Crystal & Space group & System & Method & Remark & Result \\
\hline
CdGeO$_6$Te & P312, No. 149 & - & PBEsol & doubtful & hole mass (harmonic mean over directions) 1.206 m_e \\
LaSb$_2$Se$_2$Y$_3$ & Pm, No. 6 & -1.5% (100) biaxial strain, out-of-plane dimension fixed & r²SCAN & - & density of states within about 0.2 eV of the Fermi level 0.388 states/eV per atom; energy relative to the unstrained cell 6.261 meV/atom; mean in-plane stress, positive in tension -2.459 GPa \\
CN$_4$Si$_2$ & Aea2, No. 41 & (001)-plane biaxial strain: -1% & r²SCAN+D4 & - & static permittivity 6 \\
Al2In2BiAsSb2 & Fmm2 & - & PBEsol & without LO-TO splitting & top optical phonon 319 cm⁻¹ \\